Simulation summary

Within r2SCAN, a Ti$_{2}$Ni$_{2}$Sn(1 0 1) slab in P4$_{2}$/mnm, No. 136 (NM calculation) is found to have a surface formation energy of 1.8 J m⁻².